Calculated properties

We ran rev-vdW-DF2 on SiH2Br adsorbed on Mo(321) and found that its shortest Si–Mo bond length between adsorbate and surface is 2.45 Å, its shortest H–Mo bond length between adsorbate and surface is 1.99 Å, its shortest Br–Mo bond length between adsorbate and surface is 2.77 Å, its largest Si-H bond length inside the adsorbate is 1.64 Å and its silicon–bromine bond length in the adsorbate is 2.43 Å.
When SiH2I adsorbed on Si-terminated Mo3Si(110) is calculated with rev-vdW-DF2 (remark: some starts fell apart, so it may be short-lived), the shortest Si–Mo bond length between adsorbate and surface is 2.52 Å, the shortest I–Mo bond length between adsorbate and surface is 2.94 Å, the largest Si-H bond length inside the adsorbate is 1.51 Å and the silicon–iodine bond length in the adsorbate is 2.68 Å.